DFT results

Q: What does LDA (VWN) give for Ba2SSe (space group R-3m) (-0.8% uniaxial strain along [0001])?
A: The calculated smallest direct gap is 2.072 eV.

Task: estimate the Tersoff (force field) result for rhombohedral GaN (space group R3m) (+1.6% (0001) biaxial strain, out-of-plane dimension fixed).
Answer: energy relative to the unstrained cell 8.785 meV/atom and mean in-plane stress, positive in tension 7.466 GPa

Q: What does PBEsol give for Sc2S3 (space group R-3) (at 1 GPa)?
A: The lowest optical phonon at the zone centre (negative if imaginary) is 123.9 cm⁻¹, the mean electronic relative permittivity is 8.365, the long-wavelength refractive index (mean over directions) is 2.892 and the birefringence (extraordinary less ordinary index) is -0.128.

Task: estimate the r2SCAN result for Zr2TiAu (space group P4/mmm) (+0.8% biaxial strain in the (100) plane).
Answer: lattice constant c 8.146 Å, density 8.783 g/cm³, mean distance to the nearest neighbour 3.011 Å, shortest distance from Au to its first shell of neighbours 3.004 Å, longest distance from Au to its first shell of neighbours 3.174 Å and strain normal to the (100) plane -0.828 %